According to r2SCAN+rVV10, the (320) surface of CdBeS2 [Pna21] has an E_surf of 0.63 J m-2.
At the r²SCAN level, Ba2Y2Sc6In4O3 [I4/mmm, #139] shows a mean atomic volume of 22.8 Å^3/atom.
At the r²SCAN level, a (010) slab of Na3Sr2TaO6 [Fddd, #70] shows an E_surf of 0.68 J m-2.
According to r2SCAN+U, BeV2O6 [P4_32_12, #96] has a bulk modulus of 3 GPa.
According to r²SCAN, MnNi8Zn3N3 [P4/mmm] has a maximum magnetic moment on an individual atom of 2.87 μB, a μ_0M_s of 0.00 T, an unsigned degree of spin polarisation at E_F of 0.00 % and an energetic preference for ferromagnetism over the lowest-lying alternative ordering of -40 meV per magnetic atom.
At the RPBE level, a (011) slab of Pt8GaAlGe6 [Pm, #6] (slab: large) shows an O adsorption energy (RPBE) of 0.35 eV, a CO adsorption energy (RPBE) of -0.59 eV and a RPBE-calculated ΔE_ads(O) − ΔE_ads(CO) of 0.94 eV.
According to r²SCAN, the (110) surface of LaBiO3 [Pnma] (remark: perhaps lowered by a distortion) has an E_surf of 0.36 J m-2.
At the r2SCAN+U level, MgTiVO4 [P4122] shows a D_calc of 4.08 g/cc and an E_hull (compound itself excluded from the hull) of -5 meV/atom.
According to r2SCAN+rVV10, VO2F·H2O [P1, #1] has a formation energy per atom of -1.98 eV per atom.
According to r²SCAN, Zn2InO2(BO3) [Pbam, #55] has a mean atomic volume of 10.6 Å^3/atom.
At the HSE level, Zn3CoSe4 [I-42m, #121] shows a theoretical VBM–CBM gap of 2.74 eV.
According to G0W0 from r2SCAN (with r2SCAN's spin-orbit coupling added), Rb4InHf3SbO12 [P3m1, #156] has a theoretical min. direct gap (G0W0, incl. SOC) of 5.41 eV and a theoretical ΔE_g (direct minus fundamental, SOC-corrected G0W0) of 0.00 eV.
According to r2SCAN+rVV10, RbZnAlF6 [Imma, #74] has a mean atomic volume of 13.8 Å^3/atom.
At the a learned potential, on a structure that the potential relaxed and DFT didn't level, Na3Bi2O6 [P2/c, #13] shows a MLIP-relaxed volume (no DFT relaxation) of 14.27 Å^3/atom, a MLFF formation energy E_form of the MLFF-optimised structure without DFT re-optimisation of -1.334 eV per atom and a ML-potential decomposition energy (negative if stable, structure relaxed by the potential and not by DFT) of 64 meV/atom.
At the r²SCAN level, a (021) slab of Mn8CoNiPt6 [Cmcm, #63] shows an E_surf of 1.75 J m-2.
According to r²SCAN, ordered Mg0.25Zn0.75O [Cmcm, #63] has a bulk modulus of 132 GPa.